First-principles data

TaMo$_3$S$_8$ (P$\bar{6}$m2, hexagonal), -1.5% (0001) biaxial strain; DFT (LDA); mean density of states in a window of roughly ±0.4 eV centred on E$_F$ 0.177 states/eV per atom
zirconium dodecaboride (Fm$\bar{3}$m, cubic); AM05; mean density of states in a window of roughly ±0.4 eV centred on E$_F$ 0.100 states/eV per atom
Hf$_7$ZrC$_8$ (C2/m, monoclinic), at 10 gigapascals; DFT (LDA); mean density of states in a window of roughly ±0.4 eV centred on E$_F$ 0.138 states/eV per atom
Ru8SiGe3 (P-6m2); DFT-r2SCAN (remark: doubtful: the average over energy may be far from the value at the Fermi level itself, and can even change the other way); mean density of states in a window of roughly ±0.4 eV centred on E$_F$ 0.935 states/eV per atom
WMoTe$_4$ (P2$_1$/m, monoclinic), -3.6% axial strain in the [010] direction; RPBE; mean density of states in a window of roughly ±0.4 eV centred on E$_F$ 0.312 states/eV per atom
WNbAlN$_3$ (P$\bar{6}$, hexagonal); vdW-DF-cx; mean density of states in a window of roughly ±0.4 eV centred on E$_F$ 0.261 states/eV per atom
Ta$_4$Nb$_2$C$_3$N$_3$ (P$\bar{6}$2m, hexagonal); DFT-PBEsol; mean density of states in a window of roughly ±0.4 eV centred on E$_F$ 0.490 states/eV per atom
WRuO$_4$ (Pmmm, orthorhombic); DFT-r2SCAN (remark: doubtful: the average over energy may be far from the value at the Fermi level itself, and can even change the other way); mean density of states in a window of roughly ±0.4 eV centred on E$_F$ 0.465 states/eV per atom
Ba$_3$ZrPb$_2$O$_9$ (P4/mmm, tetragonal); DFT-PBEsol (remark: doubtful); mean density of states in a window of roughly ±0.4 eV centred on E$_F$ 0.051 states/eV per atom
ReTcB$_4$ (C2/m, monoclinic); DFT-PBE; mean density of states in a window of roughly ±0.4 eV centred on E$_F$ 0.218 states/eV per atom
HfMn6Ge6 (P6/mmm); DFT-PBE; mean density of states in a window of roughly ±0.4 eV centred on E$_F$ 0.561 states/eV per atom; spin polarization near the Fermi level 7.46 %; maximum local spin moment 1.956 Bohr magnetons
ScHf$_3$Al$_{12}$ (P4mm, tetragonal), -2% axial strain in the [001] direction; DFT-PBEsol; mean density of states in a window of roughly ±0.4 eV centred on E$_F$ 0.296 states/eV per atom